DFT results

r2SCAN+D3(BJ) run on PtS3SeSn (Cm), phosphorus incorporated on the selenium sublattice (next to 3 Sn), 1 in 6 finished: ΔE_sub = 2.05 eV
HSE03+SOC run on Sr3CaZr4N8 (C2/m) finished: V/N = 14.2 Å3/atom
vdW-DF3-opt1 run on Nb2GaC MAX phase (P63/mmc) finished: electronic density of states near the Fermi level (within about 0.4 eV) = 0.419 states/eV per atom
HSE12+SOC run on AlBaSnZn2(100) surface (I4mm), 4.6 Å film finished: electronic density of states near the Fermi level (within about 0.2 eV) = 0.376 states/eV per atom
DFT-r2SCAN run on ordered Mg1.5Zn0.5In (P4/mmm), neutral indium vacancy defect, 24-atom cell finished: electronic density of states near the Fermi level (within about 0.4 eV) = 0.372 states/eV per atom
r2SCAN+D3(BJ) run on Ga3InS2Te2 (Cm) finished: V/N = 26.9 Å3/atom
r2SCAN+SOC run on Al3Hf2Sc (Imma) finished: electronic density of states near the Fermi level (within about 0.4 eV) = 0.698 states/eV per atom
DFT-HSE06 run on Br3PbTl (Cmcm) finished: computed minimum direct energy gap = 3.414 eV
DFT-PBEsol run on HfPd3 (Pm-3m), neutral palladium vacancy defect, 32-atom cell, Hf-rich finished: E_form = 1.36 eV
PBEsol+DMFT run on Co2Ga4IrNi (R-3m) finished: largest lasting magnetic moment of any d shell in the paramagnetic regime = 0.425 μ_B, maximum short-time (τ = 0) d-shell moment = 1.411 μ_B, QP mass enhancement = 1.608
DFT (LDA) run on AlAuSc (P-62c), palladium incorporated on the gold sublattice (next to 6 Al and 3 Sc), 1 in 12 (remark: doubtful: it includes the strain energy of another functional's geometry) finished: ΔE_sub = -0.51 eV
DFT-r2SCAN run on Ir4Ni(100) surface (I4/m), 6.0 Å film finished: average distance from each atom to its closest neighbor = 2.600 angstrom, slab thickness between the outermost nuclei = 5.159 angstrom, minimum distance between any two atoms = 2.574 angstrom